CsTlAsH [P3m1, No. 156] | r2SCAN+rVV10 | energy offset between the first and second valence bands: 1.48 eV
K3HSe [Pm-3m] | r2SCAN+rVV10 | energy offset between the first and second valence bands: 0.00 eV